First-principles data

At the r2SCAN+rVV10 level, C15H9F3O2 (P21) shows an electron effective mass along b of 30 mₑ and an electron effective mass at 6° from the a axis of 37 mₑ.
At the r2SCAN meta-GGA level, Ta4SiC2As (P-6m2) shows an average interband ε₂ between 800 and 2500 nm of 32.
At the r2SCAN meta-GGA level, FeNiGaAl (F-43m) shows a plasma frequency ωp of 3.60 eV, a Fermi-surface rms average of vF of 3.67 ×10⁵ m/s and a product of resistivity and mean free path of 15.0 ×10⁻¹⁶ Ω m².
At the r2SCAN meta-GGA level, AuRhMg (Cm) shows a 46 component of the elastic stiffness tensor in Voigt notation of -3.1 GPa.
At the r2SCAN meta-GGA level, CrZn2Ga (P4/mmm) shows a log-log slope of magnetic moment versus volume of 0.82 and a bulk modulus of 96.8 GPa.
At the r2SCAN meta-GGA level, Ni4MnSi (C2/m) shows a ρλ along the worst axis of 26.1 ×10⁻¹⁶ Ω m².
At the r2SCAN+rVV10 level, CsGaThS4 (P21/m) shows a computed Eg of 2.56 eV.
At the r2SCAN meta-GGA level, La6C2NS3 (C2/m) (remark: metallic, and in good metals electrons carry most of the heat) shows a B/G of 1.84, a longitudinal wave velocity of 5.29 km/s, a shear wave velocity of 2.97 km/s, an average speed of sound of 3.31 km/s, a TD of 346 K and a glass limit of κ_lat of 0.77 W m-1 K-1.
According to r2SCAN meta-GGA, perovskite AlSc3N has a wavelength of the reflectance dip of 570 nm and a R_min at the reflectivity dip of 48 %.
According to r2SCAN meta-GGA, Sn2La8Ge (C2/m) has an EFG tensor eigenvalue Vzz for Sn of -5.41 ×10²¹ V/m², a Sn-site field-gradient asymmetry parameter of 0.78, an EFG tensor eigenvalue Vzz for Ge of 2.43 ×10²¹ V/m², a Ge-site field-gradient asymmetry parameter of 0.27, a Ge NQCC (absolute value) of 11.5 MHz and a max. NQR freq. (Ge) of 1.91 MHz.
According to r2SCAN meta-GGA, In5ZrSc4 (P4/mmm) has a plasma frequency ωp of 3.36 eV, a Fermi-surface rms average of vF of 4.28 ×10⁵ m/s, a product of resistivity and mean free path of 20.6 ×10⁻¹⁶ Ω m², a lowest free-carrier plasma energy of 1.69 eV, a maximum plasma frequency of 3.93 eV and a resistivity scaling figure of merit ρλ for the best axis of 15.2 ×10⁻¹⁶ Ω m².
According to r2SCAN meta-GGA, RhFeV2 (P4/mmm) (remark: metallic, and in good metals electrons carry most of the heat) has a B/G of 2.03, a longitudinal wave velocity of 5.77 km/s, a shear wave velocity of 3.15 km/s, an average speed of sound of 3.51 km/s, a TD of 442 K and a glass limit of κ_lat of 1.2 W m-1 K-1.
According to HSE06 hybrid DFT, VIn2O5 (Pna2_1) has a max. abs. magnetic moment per V atom (within atomic spheres) of 0.74 μB.
According to r2SCAN meta-GGA, Al2GaAg2 (P-3m1) has an Al NQCC (absolute value) of 3.83 MHz and a max. NQR freq. (Al) of 1.15 MHz.
According to r2SCAN meta-GGA, Na2(SH)Br (P21/m) has a S NQCC (absolute value) of 32.0 MHz, a max. NQR freq. (S) of 16.0 MHz, an EFG tensor eigenvalue Vzz for Br of -1.92 ×10²¹ V/m², a Br-site field-gradient asymmetry parameter of 0.38, a Br NQCC (absolute value) of 14.3 MHz and a max. NQR freq. (Br) of 7.33 MHz.
At the r2SCAN meta-GGA level, pyrite-type MnSe2 shows a ⟨V_Bader⟩(Mn) of 12.6 Å³ and a ⟨V_Bader⟩(Se) of 26.5 Å³.